| Compound | Case | Theory | Remark | Result |
|---|---|---|---|---|
| tricarbonyl(1,3-cyclohexadiene)ruthenium adsorbed on Si0.5Ge0.5(100)-(2×1), with one H on each dimer atom | coverage 0.82 per nm², intact | rev-vdW-DF2//r2SCAN+rVV10 | not checked against measurements; one random arrangement of the alloy | adsorption energy (negative if bound) -0.45 eV |
| MoCp(CO)2(NO) adsorbed on Mo(110) precovered with 1.1 (Cp) per nm² | surface cell area 1.75 nm² | optB88-vdW//rev-vdW-DF2 | the same calculation in rev-vdW-DF2 missed its lab check on clean surfaces; it may split as it lands | adsorption energy (negative if bound) -6.07 eV |
| SiH3(NMe2) adsorbed on fluorinated bixbyite Y2O3(111), with 3.1 bridging F per nm² | coverage 0.52 per nm², intact | ωB97M-V//r2SCAN+rVV10 | not checked against measurements | adsorption energy (negative if bound) -1.50 eV |
| 1,2,4-triazole adsorbed on Si(100)-(2×1), with one Cl on each dimer atom | coverage 0.85 per nm², intact | HSE06-D3//r2SCAN+rVV10 | not checked against measurements | adsorption energy (negative if bound) -0.28 eV |
| TiCl4 adsorbed on hydroxylated monoclinic HfO2(001), with 7.6 bridging OH per nm² | coverage 0.95 per nm², intact | rev-vdW-DF2//r2SCAN+rVV10 | not checked against measurements | adsorption energy (negative if bound) -1.72 eV |
| Si2H6 adsorbed on OH-terminated amorphous Al2O3 (7.2 OH nm⁻²) | adsorbed as the whole molecule, 0.90 per square nanometre | RPBE-D3//r2SCAN+rVV10 | not checked against measurements; one small patch, and a learned potential made the glass; the surface is metastable, as it has a lower form | adsorption energy (negative if bound) -0.57 eV |
| CH4 adsorbed on N-terminated ε-TaN(10-11) | - | RPBE//rev-vdW-DF2 | the same calculation in rev-vdW-DF2 missed its lab check | adsorption energy (negative if bound) -0.02 eV |
| F2-adsorbed α-quartz SiO2 (0001) surface, 9.7 geminal silanol groups/nm² | adsorbed as the whole molecule, 0.70 per square nanometre | ωB97M-V//r2SCAN+rVV10 | the same calculation in r2SCAN+rVV10 missed its lab check; at best metastable, as a reacted form is lower in r2SCAN+rVV10 | adsorption energy (negative if bound) -0.10 eV |
| ZrCp(NMe2)3 adsorbed on Ir(111), with a quarter layer of O in fcc hollows (2×2) | adsorbed as the whole molecule, 0.98 per square nanometre | vdW-DF2 | not checked against measurements | adsorption energy (negative if bound) -1.30 eV |
| CH2 adsorbed on bare Cu(111) | coverage 1.14 per nm², intact | r2SCAN+rVV10 | this method missed its lab check | adsorption energy (negative if bound) -3.24 eV |
| Al(CH3)2F adsorbed on Al-terminated γ-TiAl(110) | - | optB88-vdW//rev-vdW-DF2 | the same calculation in rev-vdW-DF2 missed its lab check | adsorption energy (negative if bound) -1.39 eV; formation energy (against Al(s), CH4(g), HF(g) and H2(g)) -1.73 eV |
| adsorbed CH3OH on Si-terminated Mo5Si3(110) | - | optB88-vdW//rev-vdW-DF2 | the same calculation in rev-vdW-DF2 missed its lab check | adsorption energy (negative if bound) -0.67 eV; formation energy (against CH4(g), H2O(g) and H2(g)) 0.48 eV |
| GaCl3 adsorbate on bixbyite In2O3(111) bearing 10.1 F per nm² from fluorination | adsorbed as the whole molecule, 0.56 per square nanometre | HSE06-D3//r2SCAN+rVV10 | not checked against measurements; one of several forms of this termination; counts from the monomer, though the vapour can be largely dimers; a bond of the surface opens | adsorption energy (negative if bound) -2.24 eV |
| HN(CH3)2 adsorbed on Mo/Si-terminated tetragonal MoSi2(110) | - | optB88-vdW//rev-vdW-DF2 | the same calculation in rev-vdW-DF2 missed its lab check | adsorption energy (negative if bound) -1.40 eV; formation energy (against CH4(g), NH3(g) and H2(g)) 0.48 eV |
| atomic O adsorbed on fluorinated rutile TiO2(110), with 5.2 terminal F and 5.2 bridging F per nm² | 0.87 adsorbates per nm² | RPBE-D3//r2SCAN+rVV10 | not checked against measurements; depends on the slab's thickness; the surface is metastable, as it has a lower form | adsorption energy (negative if bound) -1.02 eV; adsorption energy (against half a free O2 molecule) 1.88 eV |
| TiCl4 adsorbed on fluorinated wurtzite ZnO(0001), with 5.6 bridging F per nm² | coverage 0.92 per nm², intact | RPBE-D3//r2SCAN+rVV10 | not checked against measurements; partly dissociated, with a bond stretched by over 18%; the slab has an unscreened polarization field; a bond of the surface opens | adsorption energy (negative if bound) -1.65 eV |
| HF adsorbed on bare zinc-blende ZnS(110) | adsorbed as the whole molecule, 0.82 per square nanometre | RPBE-D3//r2SCAN+rVV10 | the same calculation in r2SCAN+rVV10 missed its lab check | adsorption energy (negative if bound) -0.46 eV |
| cyclo[C(CH2CH3)(SiCl3)CHCHCHCH] adsorbed on Ni/Si-terminated NiSi(010) (axes b < a < c) | - | r2SCAN+rVV10//rev-vdW-DF2 | the same calculation in rev-vdW-DF2 missed its lab check | adsorption energy (negative if bound) -2.50 eV; formation energy (against CH4(g), SiH4(g), HCl(g) and H2(g)) 2.97 eV |
| CF2O adsorbed on Ru(0001) | - | RPBE//rev-vdW-DF2 | the same calculation in rev-vdW-DF2 missed its lab check; some starts fell apart, so it may be short-lived | adsorption energy (negative if bound) 0.01 eV; formation energy (against H2O(g), CH4(g), HF(g) and H2(g)) 3.00 eV |
| BMe3 adsorbed on bare Rh(111) | coverage 1.01 per nm², intact | rev-vdW-DF2 | the same calculation in r2SCAN+rVV10 missed its lab check | adsorption energy (negative if bound) -0.76 eV |
| H2Se on the bare cobalt (0001) surface | adsorbed as the whole molecule, 1.19 per square nanometre | rev-vdW-DF2 | the same calculation in r2SCAN+rVV10 missed its lab check; at best metastable, as a reacted form is lower in r2SCAN+rVV10 | adsorption energy (negative if bound) -0.82 eV |
| SiH3N(CH3)2* on the Ni-terminated δ-Ni2Si(100) surface (axes b < a < c) | - | r2SCAN+rVV10//rev-vdW-DF2 | the same calculation in rev-vdW-DF2 missed its lab check; some starts fell apart, so it may be short-lived | adsorption energy (negative if bound) -2.56 eV; formation energy (against CH4(g), NH3(g), SiH4(g) and H2(g)) -0.70 eV |
| adsorbed C2H4 on Al-terminated Al3Ti(110) | - | r2SCAN+rVV10//rev-vdW-DF2 | the same calculation in rev-vdW-DF2 missed its lab check | adsorption energy (negative if bound) -0.52 eV; formation energy (against CH4(g) and H2(g)) 2.10 eV |
| TiCl4 adsorption on GaN(10-10) bearing Ga–OH and N–H terminations, one per top atom | adsorbed as the whole molecule, 1.01 per square nanometre | RPBE-D3//r2SCAN+rVV10 | not checked against measurements | adsorption energy (negative if bound) -1.45 eV |